Computed values

a-Al2O3 (7.2 OH/nm²), diethyl disulfide adsorbed, 1.11 nm² supercell | r²SCAN+rVV10 (remark: one patch of a glass that a learned potential made; the slab has a lower form) | shortest distance from the molecule's S to the surface's Al: 2.57 Å | shortest distance from the molecule's S to the surface's H: 2.66 Å | net Bader charge of the adsorbed molecule: 0.03 e